Calculated properties

AgPdTiHf (P4mm) was studied in DFT-r2SCAN, where its plasma energy ħω_p equals 3.46 eV, its rms band velocity at the Fermi level equals 3.88 ×10⁵ m/s, its ρ·λ equals 17.6 ×10⁻¹⁶ Ω m², its minimum plasma frequency equals 3.01 eV, its Drude plasma energy (maximum over directions) equals 3.67 eV and its product of resistivity and electron mean free path along the most favourable axis equals 16.5 ×10⁻¹⁶ Ω m².
Within DFT-r2SCAN, Ga2AgSc2 (P4/mbm) is found to have a plasma energy ħω_p of 3.62 eV, an rms band velocity at the Fermi level of 3.96 ×10⁵ m/s, a ρ·λ of 15.7 ×10⁻¹⁶ Ω m², a minimum plasma frequency of 3.45 eV, a Drude plasma energy (maximum over directions) of 3.95 eV and a product of resistivity and electron mean free path along the most favourable axis of 12.5 ×10⁻¹⁶ Ω m².
Within DFT-r2SCAN, Ga2InMg4 (R-3m) is found to have a plasma energy ħω_p of 5.21 eV, an rms band velocity at the Fermi level of 8.91 ×10⁵ m/s, a ρ·λ of 17.2 ×10⁻¹⁶ Ω m², a minimum plasma frequency of 5.20 eV, a Drude plasma energy (maximum over directions) of 5.25 eV and a product of resistivity and electron mean free path along the most favourable axis of 16.9 ×10⁻¹⁶ Ω m².
OsSrBa2O6 (I4/m) was studied in DFT-r2SCAN, where its plasma energy ħω_p equals 0.96 eV, its rms band velocity at the Fermi level equals 1.09 ×10⁵ m/s, its ρ·λ equals 78.5 ×10⁻¹⁶ Ω m², its minimum plasma frequency equals 0.29 eV, its Drude plasma energy (maximum over directions) equals 1.15 eV and its product of resistivity and electron mean free path along the most favourable axis equals 56.8 ×10⁻¹⁶ Ω m².
Within r²SCAN+rVV10, YCa3Se4 (Cmmm) is found to have a plasma energy ħω_p of 3.43 eV, an rms band velocity at the Fermi level of 6.85 ×10⁵ m/s, a ρ·λ of 29.0 ×10⁻¹⁶ Ω m², a minimum plasma frequency of 3.21 eV, a Drude plasma energy (maximum over directions) of 3.68 eV and a product of resistivity and electron mean free path along the most favourable axis of 26.1 ×10⁻¹⁶ Ω m².
Mn2NiO6 (P-31m) was studied in r²SCAN+U, where its plasma energy ħω_p equals 1.35 eV, its rms band velocity at the Fermi level equals 1.61 ×10⁵ m/s, its ρ·λ equals 44.8 ×10⁻¹⁶ Ω m², its minimum plasma frequency equals 1.21 eV, its Drude plasma energy (maximum over directions) equals 1.60 eV and its product of resistivity and electron mean free path along the most favourable axis equals 31.9 ×10⁻¹⁶ Ω m².
Within DFT-r2SCAN, Sn3Cu2 (P6_3/mmc) is found to have a plasma energy ħω_p of 6.71 eV, an rms band velocity at the Fermi level of 9.61 ×10⁵ m/s, a ρ·λ of 11.0 ×10⁻¹⁶ Ω m², a minimum plasma frequency of 6.69 eV, a Drude plasma energy (maximum over directions) of 6.75 eV and a product of resistivity and electron mean free path along the most favourable axis of 10.9 ×10⁻¹⁶ Ω m².
Ti2VAl (Fm-3m) was studied in DFT-r2SCAN, where its plasma energy ħω_p equals 2.85 eV, its rms band velocity at the Fermi level equals 3.09 ×10⁵ m/s, its ρ·λ equals 19.3 ×10⁻¹⁶ Ω m² and its spin polarization of the current equals -35 %.